Computed values

Task: estimate the r2SCAN+rVV10 result for I-42d CuGaS2(110) on I-42d CuAlS2(110).
Answer: work of separation W_sep 1.49 J/m2, distance between the closest film and substrate atoms 2.26 Å and interfacial dipole shift -0.07 eV

Task: estimate the r2SCAN+rVV10 result for tetragonal LaOCl(001) grown on fcc Cu(100) (remark: this method missed its lab check).
Answer: film's out-of-plane static permittivity 10.5

Q: What does r2SCAN with HSE06 band edges give for the HfGa₃/Si(110) interface (remark: this method failed its lab check)?
A: The barrier height Φ_Bn is 0.41 eV and the barrier height Φ_Bp is 0.71 eV.

Task: estimate the HSE06 with r2SCAN's spin-orbit shift result for a vertical WTeS/MoSi₂N₄ heterostructure of monolayers.
Answer: computed band gap of MoSi₂N₄ 2.396 eV and computed band gap of WTeS 1.649 eV